Computed values

MgO, sheet / PBEsol / mean in-plane Young's modulus of the sheet 118.9 N/m
monoclinic ordered Ge0.25Si0.75 (Pm, #6) / PBE / volume 21 Å³ per atom